Computed values

- Nb4Co4InGa (P4/m), 1 + 1 superlattice: r2SCAN density of states within about 0.4 eV of the Fermi level 0.617 states/eV per atom